r²SCAN run on rhombohedral Sb (R-3m, no. 166), substitutional Sc (ScSb), 6.25% Sc finished: density of states N(E) averaged over approximately EF ± 0.4 eV = 0.172 states/eV per atom
HISS+SOC run on orthorhombic Rb2SbF5 (Cmcm, no. 63), (001) face, 16.9 Å film finished: theoretical energy gap = 6.1 eV
MACE-MPA-0 (machine-learned potential) run on orthorhombic LaNi2AsN (Cmcm, no. 63) finished: ΔEf = -0.8 eV per atom
r²SCAN run on Nb3In (Pm-3n) finished: density of states N(E) averaged over approximately EF ± 0.4 eV = 1.266 states/eV per atom